Simulation summary

We ran DD-PBE0 on HSE06 geometries on a substitutional copper impurity at the zirconium site (Cu_Zr) in m-ZrO2 (charge -2, spin 1/2, about C1 symmetry, nucleus: Zr with 7 O at 1.99 to 2.29 Å, 3.75 Å from the atom with the most spin) (remark: hardly checked against measurements for such a metal; the isotropic part lacks core polarization) and found that its b(⁹¹Zr) (axial hf coupling, A∥ = a + 2b) is -0.85 MHz.